DFT-PBEsol predicts that a (110)-oriented film of AuBa2Sb (~12 Å thick, indexed on the ordered crystal's axes, outermost Sb replaced by Bi) has a theoretical band gap of 0.37 eV.
hybrid DFT (HSE06) gives the (010) surface of Cs2NaVO4 [P21/m] (6.1 Å film) a theoretical band gap of 4.69 eV.
rVV10 predicts that a sheet of Sb2SSeTe [C2/m] (2 layers) has a theoretical band gap of 0.22 eV.
hybrid DFT (HSE06) gives the monoclinic CdNaRbO2 (001) surface [C2/c, no. 15] (thickness t = 4.8 Å) a theoretical band gap of 2.18 eV.
AM05 predicts that the Heusler InMnNi2 (110) surface (thickness t = 6.3 Å) has a theoretical band gap of 0.00 eV.
DFT-PBEsol gives rhombohedral SnPdSe2 [R-3m, no. 166] a theoretical band gap of 0.00 eV.
DFT-PBEsol predicts that hexagonal Co6BSiGe [P-6, no. 174] has a theoretical band gap of 0.00 eV.
hybrid DFT (HSE06) predicts that tetragonal InCo2Hf2 [P4/mbm, no. 127] has a theoretical band gap of 0.00 eV.
DFT (LDA) gives the monoclinic TlBeBr3 (001) surface [C2/m, no. 12] (thickness t = 10.8 Å) a theoretical band gap of 3.45 eV.
hybrid DFT (HSE06) gives Ca2Zn7Cu5Ge4 [Fmm2] a theoretical band gap of 0.00 eV.
HSE06+D3(BJ) gives tetragonal Hf3Se2 [I4/mmm, no. 139] a theoretical band gap of 0.00 eV.
r²SCAN+SOC predicts that YScSb2 [P-3m1] has a theoretical band gap of 0.00 eV.
hybrid DFT (HSE06) gives the monoclinic SnGe2SeTe2 (010) surface [Cm, no. 8] (thickness t = 6.3 Å) a theoretical band gap of 0.60 eV.
DFT (LDA) gives tetragonal Fe5Si [P4/mmm, no. 123] a theoretical band gap of 0.00 eV.
HISS gives the rhombohedral HgCaBr2 (11-20) surface [R-3m, no. 166] (thickness t = 4.1 Å) a theoretical band gap of 3.91 eV.
MS-B86bl gives the orthorhombic Nb2CN (110) surface [Cmc2_1, no. 36] (thickness t = 4.1 Å) a theoretical band gap of 0.00 eV.